{"formula": "K2SnF8", "sg": "C2/m, no. 12", "xc": "DFT-r2SCAN", "ΔE_f [eV atom⁻¹]": -2.43}
{"formula": "GeNb2Se6", "sg": "C2/m, no. 12", "xc": "r2SCAN+rVV10", "mean Ge Bader volume [Å3]": 20.6, "mean Nb Bader volume [Å3]": 13.1, "mean Se Bader volume [Å3]": 26.7}
{"formula": "Ba3NiIr2O9", "sg": "P63/mmc, no. 194", "xc": "r2SCAN+U", "intraband plasma frequency [eV]": 1.13, "rms band velocity at the Fermi level [×10⁵ m/s]": 1.18, "ρ_0λ product [×10⁻¹⁶ Ω m²]": 52.5, "min. plasma freq. [eV]": 0.56, "highest plasma frequency ω_p in any direction [eV]": 1.79, "ρλ along the most favorable axis [×10⁻¹⁶ Ω m²]": 22.6}
{"formula": "TlRh(CO3)2", "sg": "R-3", "xc": "DFT-r2SCAN", "m* of holes parallel to the (001) plane [mₑ]": 1.6, "c-axis hole mass m_h,c [mₑ]": 2.0}
{"formula": "CrAt2", "sg": "C2/m, no. 12", "xc": "r2SCAN+rVV10", "hole DOS effective mass [mₑ]": 5.2, "N_V (300 K) [cm^-3]": 3e+20, "spacing between the uppermost valence band and the next one of like spin [eV]": 0.56}
{"formula": "Ag3Sc(PO4)2", "sg": "C2/m, no. 12", "xc": "DFT-r2SCAN", "r2SCAN E_g w/o SOC [eV]": 2.13}
{"formula": "La8IrPt3Te4", "sg": "R-3m, no. 166", "xc": "r2SCAN+rVV10", "unscreened Drude plasma frequency ħω_p [eV]": 2.60, "minimum unscreened plasma energy over polarizations [eV]": 2.18, "position of the lowest plasmon resonance [eV]": 12.98, "solar absorptance α_s (opaque) [%]": 60, "light transmittance τ_v of a 10 nm layer [%]": 59, "spectral extent of optical hyperbolicity [eV]": 0.00}
{"formula": "PrYbS3", "sg": "Cmcm", "xc": "DFT-r2SCAN", "Yb-site m_spin magnitude (incl. SOC, excl. Pr 4f moments) [Bohr magnetons]": 0.63}